Computed values

normal-density amorphous SiO₂ generated by bond switching, one Ne atom, at the migration bottleneck of one glass model, inside a ring with 8 Si and 8 O members, centred 2.15 Å from the nearest atom before gas insertion, tightest contact 2.43 Å from guest Ne to host O
functional: r²SCAN on r²SCAN+rVV10 geometries
remark: the same calculation in r2SCAN+rVV10 missed its lab check on average over such films; the glass is a bond-switching model
bottleneck energy of the easiest permeation path through the glass, relative to the permeant in vacuum: 0.48 eV
Ea for diffusion (highest transition state on the easiest route through the glass vs. the most stable site): 0.55 eV